crystal  symmetry  system  theory  remark  relative lowering of the 300 K lattice thermal conductivity [%]  defect-induced thermal resistivity at room temperature [m K/kW]
3C-GaP  -  interstitial F (F_i), charge -1, no free-carrier scattering, 1e20 defects/cm³  r2SCAN + T-matrix and Boltzmann transport  this method missed its lab check on dopants that give free carriers; the defect's scattering is probably a little low  54  12
4H-SiC  P6_3mc  Ca dopant on a Si site (Ca_Si), 4H polytype, quasi-cubic (k) Si site, charge +1, 3 unpaired electrons, no free-carrier scattering, 1e20 defects/cm³, averaged over directions  r2SCAN + T-matrix and Boltzmann transport  this method missed its lab check on dopants that give free carriers; the defect's scattering is probably a little low; leaves out scattering by the defect's spin or reorientation  64  4.1
diamond cubic Si  Fd-3m  interstitial Zn, charge +1, 1 unpaired electron, no free-carrier scattering, 1e20 defects/cm³  HSE06 (partly with r2SCAN force constants) + T-matrix and Boltzmann transport  the same calculation in r2SCAN missed its lab check on dopants that give free carriers; leaves out scattering by the defect's spin or reorientation  53  6.6
rutile GeO2  -  P dopant on a Ge site (P_Ge), charge +1, no free-carrier scattering, 1e20 defects/cm³, averaged over directions  HSE06 (partly with r2SCAN force constants) + T-matrix and Boltzmann transport  the same calculation in r2SCAN missed its lab check on dopants that give free carriers; the defect's scattering is probably a little low  12  2.6
B4 ZnO  -  P dopant on an O site (P_O), charge -1, no free-carrier scattering, 1e20 defects/cm³, averaged over directions  PBEsol (partly with r2SCAN force constants) + T-matrix and Boltzmann transport  the same calculation in r2SCAN missed its lab check on dopants that give free carriers; the defect's scattering is probably a little low; the change in the bonds probably reaches beyond the atoms calculated  31  9.7
c-BN  -  Zr dopant on a B site (Zr_B), charge +1, no free-carrier scattering, 1e20 defects/cm³  PBEsol (partly with r2SCAN force constants) + T-matrix and Boltzmann transport  the same calculation in r2SCAN missed its lab check on dopants that give free carriers; the defect's scattering is probably a little low; from a small supercell, whose images affect the defect strongly  68  2.4
ZnInGaO4  R3m  Ta on Ga's site, ordered model, charge +2, no free-carrier scattering, 1e20 defects/cm³, averaged over directions  HSE06 (partly with r2SCAN force constants) + T-matrix and Boltzmann transport  the same calculation in r2SCAN missed its lab check on dopants that give free carriers; the defect's scattering is probably a little low; the real, disordered material conducts heat much less well; probably a little high, from the phonon mesh  20  9.6
monoclinic ZrO2  P2_1/c  Sb dopant on a Zr site (Sb_Zr), charge +1, no free-carrier scattering, 1e20 defects/cm³, averaged over directions  r2SCAN + T-matrix and Boltzmann transport  this method missed its lab check on dopants that give free carriers; the defect's scattering is probably a little low; the host's anharmonic force constants fit less well than usual  18  20
w-AlN  -  Se dopant on a N site (Se_N), charge +1, no free-carrier scattering, 1e20 defects/cm³, averaged over directions  HSE06 (partly with r2SCAN force constants) + T-matrix and Boltzmann transport  the same calculation in r2SCAN missed its lab check on dopants that give free carriers; the defect's scattering is probably a little low  61  4.7
alpha-Al2O3  -  Ru dopant on an Al site (Ru_Al), charge -1, no free-carrier scattering, 1e20 defects/cm³, averaged over directions  PBEsol (partly with r2SCAN force constants) + T-matrix and Boltzmann transport  the same calculation in r2SCAN missed its lab check on dopants that give free carriers; the defect's scattering is probably a little low  25  9.1
C  Fd-3m  substitutional Al dopant (Al_C), charge +1, 2 unpaired electrons, no free-carrier scattering, 1e20 defects/cm³  PBEsol (partly with r2SCAN force constants) + T-matrix and Boltzmann transport  the same calculation in r2SCAN missed its lab check on dopants that give free carriers; leaves out scattering by the defect's spin or reorientation; rough, as its spin state depends on the k-points  73  1.1
zinc-blende AlSb  -  C dopant on a Sb site (C_Sb), charge -1, no free-carrier scattering, 1e20 defects/cm³  PBEsol (partly with r2SCAN force constants) + T-matrix and Boltzmann transport  the same calculation in r2SCAN missed its lab check on dopants that give free carriers; the defect's scattering is probably a little low  49  24